crystal, symmetry, system, functional, remark, result
elementary step NH3(ad) → NH2(ad) + H(ad) on acac-modified Mo(110) (ligand density 1.7 nm⁻²), -, "1.75 nm² cell, acac: acetylacetonate", rev-vdW-DF2, the search may have missed a lower arrangement of the layer, "N-H bond length in the transition state (breaking bond) 1.37 angstrom; imaginary frequency of the transition state (magnitude, rigid slab) 1293 cm-1; transition-state net Bader charge of the adsorbate -0.31 e; zero-point energy correction to the forward activation energy -0.19 eV"
a-InGaZnO (In:Ga:Zn = 1:3:6), -, "Ga atom (bonded to 4 O; 3.58 Å from the defect) at an O vacancy holding one H (charge +1; as H on metal; the missing O was bonded to 1 Ga and 3 Zn; nearest metals Ga at 1.7 Å, Zn at 2.0 Å, Zn at 2.1 Å, Zn at 2.6 Å and Zn at 3.4 Å)", HSE06 on r2SCAN geometries, "such values missed their lab check; a learned potential made the glass; the sign means little, as η is near 1", C_Q(⁷¹Ga) -20.2 MHz
CHCHCC(O)CH2CH2CC* on Ir(100), -, -, rev-vdW-DF2, -, net adsorbate charge (Bader partitioning of the electron density) -1.18 e; work function change upon adsorption at one adsorbate per 1.19 nm² -1.12 eV; wavenumber of the stiffest harmonic adsorbate mode 3026 cm-1
amorphous In-Zn oxide (In:Zn = 2:1), -, "In atom (bonded to 5 O; 3.77 Å from the defect) at an O vacancy (charge +2; the missing O was bonded to 2 In and 2 Zn; nearest metals Zn at 2.0 Å, In at 2.2 Å, Zn at 2.3 Å, In at 2.4 Å and In at 3.6 Å)", r²SCAN, "not checked against measurements; a learned potential made the glass; includes a lasting rearrangement of the glass; without the cell's charged background, about 0.2 eV higher per unit of positive charge; with the core hole its sign may differ", initial-state In 1s core-level binding energy shift relative to the In average in the defect-free film 0.61 eV; initial-state indium 1s core-electron binding energy minus that of the same atom without the defect 0.11 eV
clean GaAs(110), -, "reaction AsH2C(CH3)3(g) → AsHC(CH3)3* + H* (dissociative adsorption; AsHC(CH3)3 goes to the Ga atom and H to the As atom) at two top atoms that face each other across a trough (bare Ga and bare As), 1.35 nm² cell", r2SCAN+rVV10, -, interatomic distance of the newly created As-Ga bond in the reaction product 2.46 angstrom; interatomic distance of the newly created H-As bond in the reaction product 1.51 angstrom
α-Al2O3, R-3c, "Cl on O's site next to Hf on Al's site, charge +1, spin 1/2, about C1 symmetry, nucleus: Al with 6 O at 1.84 to 2.00 Å, 3.48 Å from the atom with the most spin", r2SCAN on HSE06 geometries, the isotropic part lacks core polarization, isotropic hyperfine parameter a for ²⁷Al 25.1 MHz; ²⁷Al dipolar hyperfine coupling b (A_∥ = a_iso + 2b) 1.49 MHz
bare Au(111), -, "ordered monolayer of the alkyne C12H5F17 (R-C≡CH → RCC* + ½ H2, R = 1H,1H,2H,2H-perfluorodecyl), 2.75 molecules per nm², 1 per cell", optB88-vdW on rev-vdW-DF2 geometries, not checked against measurements; noisy by about 0.05 eV; without the herringbone reconstruction, work function Φ of the uncoated substrate 5.49 eV
amorphous InZnO_x (In/Zn = 1/5), -, "O atom (bonded to 4 Zn at 1.95 to 2.08 Å), defect-free, quenched sample 3", r2SCAN with semicore states, such values missed their lab check; a learned potential made the glass, ¹⁷O NMR quadrupolar coupling parameter C_Q 2.55 MHz
amorphous Ga-Zn oxide (Ga:Zn = 2:1), -, "Ga atom (bonded to 4 O at 1.79 to 1.89 Å), defect-free, quenched sample 7", r2SCAN with semicore states, such values missed their lab check; a learned potential made the glass, C_Q(⁷¹Ga) -15.3 MHz
cubic GaP, -, "Ta(Ga) defect, net spin 1 μB at charge +1 and 2 μB at charge 0", r²SCAN, this method missed its lab check, (0/+1) defect level above the top of the valence band 0.55 eV; (0/+1) defect level below the bottom of the conduction band 1.30 eV
bixbyite In2O3, Ia-3, "Ge on In's site next to Si on In's site, charge +2, C1 symmetry, local vibrational mode: the 3rd highest of 5 found about its light atoms", RPBE at r2SCAN's lattice, "its lab check passed, but had no case like this", ω_harm 711 cm-1
amorphous In-Ga oxide (In:Ga = 1:1), -, "O atom (bonded to 3 In; 3.13 Å from the defect) at an O vacancy (charge 0; the missing O was bonded to 2 In and 2 Ga; nearest metals In at 2.0 Å, Ga at 2.0 Å, Ga at 2.4 Å, In at 2.9 Å and In at 3.4 Å)", HSE06 on r2SCAN geometries, such values missed their lab check; a learned potential made the glass, ¹⁷O NMR quadrupolar coupling parameter C_Q 4.63 MHz
a-InGaZnO (In:Ga:Zn = 4:1:1), -, "O atom (bonded to 3 In and 1 Ga at 1.89 to 2.34 Å), defect-free, quenched sample 6", r2SCAN with semicore states, such values missed their lab check; a learned potential made the glass, ¹⁷O NMR quadrupolar coupling parameter C_Q -2.34 MHz
elementary step Al(CH3CH(CH2)CH3)2Cl* → Al(CH3CH(CH2)CH3)2* + Cl* over the Al–Ru-terminated (110) surface of RuAl, -, -, harmonic transition-state theory on RPBE//rev-vdW-DF2, -, "200 °C forward rate constant, log10(k/s⁻¹) 9.2; 300 °C forward rate constant, log10(k/s⁻¹) 9.9; 400 °C forward rate constant, log10(k/s⁻¹) 10.4; log10 of the reverse rate coefficient in s⁻¹ per surface site at 300 °C, for unit coverages of the reacting species 9.8; log₁₀ of the surface reaction probability per collision from the gas phase at 300 °C -5.1"
wurtzite GaN, No. 186, "(B(Ga)–Ca(Ga)) defect complex, in its lowest form at each charge", r²SCAN, not checked against measurements, "relaxation volume ΔV_rel of the 0 charge state 4.7 Å3; biaxial strain coefficient of the formation energy, (001) plane, tensile strain positive, charge state q = 0 -155 meV/%; strain derivative of the defect formation energy for uniaxial stress along [100] (tensile strain positive), charge state 0, minimum over defect orientations -95 meV/%; strain derivative of the defect formation energy for uniaxial stress along [100] (tensile strain positive), charge state 0, maximum over defect orientations 33 meV/%"
clean monoclinic HfO2(001) surface, -, "surface Hf atom (bonded to 6 O, and to Cl of the adsorbate; 1.0 Å below the adsorbate-free surface's top heavy atom) beside reacted Si2Cl6 (split into Cl4Si2 (on O) and 2 × Cl (on Hf)), coverage 0.95 per nm²", HSE06 ΔSCF on r2SCAN+rVV10 geometries, "its lab check passed, but had no case like this; the surface is metastable, as it has a lower form; its calibration, in a metal, may not carry over; other products may be lower; less sure for a transition metal in a compound", BE(Hf 4f7/2) relative to E_vac of the surface prior to adsorption (single-line experimental calibration) 22.24 eV
surface reaction CH2CHCH* → CHCHCH* + H* over θ-CuAl2(101) (Al/Cu termination), -, -, r2SCAN+rVV10//rev-vdW-DF2, not checked against measurements; the surface itself rearranges, energy of reaction with all species adsorbed separately 0.22 eV
"Ru(0001), with a full layer of H in fcc hollows", -, "C atom (in a molecule with no bond to the surface; bonded to 3 H and Al; one of 2 alike) of intact adsorbed AlMe2(OiPr), coverage 0.99 per nm²", r2SCAN ΔSCF on r2SCAN+rVV10 geometries, "its lab check passed, but had no case like this; at best metastable, as a reacted form is lower", "C 1s binding energy (referenced to the Fermi level, calibrated to one measured line) 282.93 eV"
amorphous In-Zn oxide (In:Zn = 1:2), -, "O atom (bonded to 2 In and 2 Zn; 3.65 Å from the defect) at an O vacancy holding one H (charge +1; as H on metal; the missing O was bonded to 4 Zn; nearest metals Zn at 1.9 Å, Zn at 1.9 Å, Zn at 2.4 Å, Zn at 3.1 Å and Zn at 3.2 Å)", LAK on r2SCAN geometries, "such values missed their lab check; a learned potential made the glass; the sign means little, as η is near 1", ¹⁷O NMR quadrupolar coupling parameter C_Q 2.00 MHz
isolated Au adatom on strained Rh(111) (in-plane ε_xx = ε_yy = −1.5%), -, -, GGA-PBEsol, not checked against measurements, lowest hopping diffusion barrier 0.131 eV
CH2N adsorbed on Al-terminated D023-ZrAl3(110), -, -, r2SCAN+rVV10//rev-vdW-DF2, the same calculation in rev-vdW-DF2 missed its lab check, "ΔE_f (vs. CH4(g), NH3(g), H2(g)) 0.62 eV"
vacuum-separated ZrO2 (111) slab containing 6 cation planes and constructed from the non-centrosymmetric orthorhombic structure (space group Pca2_1), -, "polar axis c, with 1 × (OH⁻ added on the positive face and H⁺ added on the negative face), doped with 2 La for Zr and 1 O vacancy per 46 Å² cell, dopants in the outermost cation layer at the polarization's negative face", PBEsol on r2SCAN+rVV10 geometries, not checked against measurements; includes a lasting rearrangement of the host; sensitive to the arrangement of H, doping-induced change in the vacuum level difference (positive polar surface minus negative polar surface) 0.58 eV
carbon-doped oxide (SiCOH) with one CH3 for every three Si (amorphous Si30C10O55H30 model), -, "reaction Si-CH3 + HBr → Si-Br + CH4 of one molecule with one Si-CH3 bond, at one 1.84 Å bond picked for a low transition state, with the attacked Si bonded to 3 O and 1 C, and the leaving C to 3 H and 1 Si at angles of 111°, 111° and 111° to the bond", r2SCAN+rVV10, the glass is a bond-switching model, "change in zero-point energy on forming the prereaction complex from the gas-phase molecule and the empty glass 0.05 eV; ZPE(TS) − ZPE(free gas) − ZPE(empty glass) 0.08 eV; zero-point energy correction to the energy of reaction (from the gas-phase molecule and the empty glass, with the by-product released as free gas) 0.08 eV"
amorphous In-Zn oxide (In:Zn = 5:1), -, "O atom (bonded to 3 In and 1 Zn; 3.65 Å from the defect) at interstitial H (charge -1; as H on metal; nearest metals In at 1.8 Å, In at 1.9 Å, In at 2.1 Å, Zn at 3.1 Å and In at 3.4 Å)", LAK on r2SCAN geometries, such values missed their lab check; a learned potential made the glass; the structure isn't a minimum in HSE06; usually not the lowest form at this charge, ¹⁷O NMR quadrupolar coupling parameter C_Q 3.05 MHz
Nb4N3, I4/mmm, "Zn on N's site, the lowest of the inequivalent sites, rich limits set by the pure elements or spontaneous vacancies, ignoring other compounds", RPBE on r2SCAN geometries, not checked against measurements, dissolution energy of Zn from bulk Zn (Nb-rich) 3.89 eV; dissolution energy of Zn from bulk Zn (N-rich) 5.71 eV
bilayer of α-In2Se3-type Ga2Te3 (fourfold side up) on α-In2Se3-type Ga2Te3 (fourfold side down) in AbBcA BcAaB stacking, -, "sites lettered from the bottom, anions in capitals", optB86b-vdW, "not checked against measurements; rough, as the gap is nearly or fully closed; a layer's own planes slip at some shifts, so it may keep its form only by symmetry", E_VBM − E_vac (top side) -4.454 eV; CBM energy referenced to the top-surface vacuum level -4.459 eV
α-cristobalite SiO2(101) with 4.9 single silanols per nm², -, "band of the rock of CH3 bonded to Si (mixed with the antisymmetric Si-C stretch of CH3 bonded to Si; the 2nd highest in wavenumber of 3 such; 2 modes per cell) at the reacting site before the step O-SiMe3* + Sn(NMe2)4 → O-Sn(NMe2)3* + SiMe3(NMe2) (earlier: SiMe3(NMe2) binds at O-H and loses NMe2 as HNMe2), 1.6 nm² cell", r2SCAN+rVV10, -, weight of the assigned motion in the band 58 %
4H-SiC(0001) passivated by one H per top Si atom, -, "reaction Si-H* + WF6 → Si-WF5* + HF (ligand exchange on a hydrogen-ended surface), 0.98 nm² cell", r2SCAN+rVV10, on the hexagonally stacked one of this polytype's two terraces, TS bond length of the new H-F bond 1.01 angstrom; TS bond length of the new W-Si bond 3.35 angstrom; saddle-point distance R(Si···H) of the bond broken in the reaction 2.22 angstrom; saddle-point distance R(W···F) of the bond broken in the reaction 2.18 angstrom
a Ga vacancy near the interface of pseudomorphic In0.5Ga0.5As on InP(001), -, "5.2 Å into the In0.5Ga0.5As from interface 1, at a site bonded to 4 As", HSE, one site in one model; shallow levels aren't counted; the defect moves or rebonds away from this site, charge state stable throughout the band gap of In0.5Ga0.5As 1 e
homogeneous gas-phase protolytic reaction between Ti(NH2)I3 and NH3 producing Ti(NH2)2I2 and HI, -, -, ωB97M-V//ωB97X-D3(BJ), -, ratio of the Eckart tunneling-corrected to the uncorrected rate constant for the highest TS at 100 °C 1.1; ratio of the Eckart tunneling-corrected to the uncorrected rate constant for the highest TS at 200 °C 1.1; ratio of the Eckart tunneling-corrected to the uncorrected rate constant for the highest TS at 300 °C 1.1; ratio of the Eckart tunneling-corrected to the uncorrected rate constant for the highest TS at 400 °C 1
the aqueous cleavage of the Si-Si bond of SiH(OSiH3)(SiH3)-SiH3 (a cluster model of silicon's native oxide) by F⁻ with NH4⁺, -, "3 further explicit waters, etchant at 1 mol/L, its parts already together, associative path", B3LYP-D4/C-PCM, this method missed its lab check, free-energy increase ΔG at 25 °C between the two states identified by ωB97M-V as setting the barrier 91.6 kJ mol⁻¹
non-crystalline Al2O3 layer over a non-crystalline InGa3Zn2O8 underlayer, -, O atom (bonded to 3 Al at 1.76 to 2.09 Å; 2.2 Å from the defect's centre; 3.4 Å into the amorphous Al2O3 from the interface) at an O vacancy (charge 0; 1.2 Å into the amorphous Al2O3 from the interface) in a stack, HSE, one small model of the interface; includes a wider rearrangement of the stack; atoms move off their sites, ground-state IAO charge of O -0.90 e